{"formula": "wurtzite GaN", "sg": "P63mc", "case": "vacancy of Ga, charge -2, spin 1/2, about Cs symmetry, nucleus: Ga with 4 N at 1.85 to 1.98 Å, 3.86 Å from the atom with the most spin, mean of 2 alike", "xc": "PBEsol on HSE06 geometries", "nuclear quadrupole coupling constant (NQCC) of gallium-69 [MHz]": -28.1, "Voronoi spin population of the atom [electrons]": 0.000}